Compound	Symmetry	Theory	Remark	Mixing energy relative to SrPd$_{2}$Bi and SrPd$_{2}$Sb in the Pmmn structure [meV per atom]
Sr$_{4}$Pd$_{8}$Bi$_{3}$Sb	Fmm2, orthorhombic	BEEF-vdW	doubtful: it includes the strain energy of another functional's geometry	0.083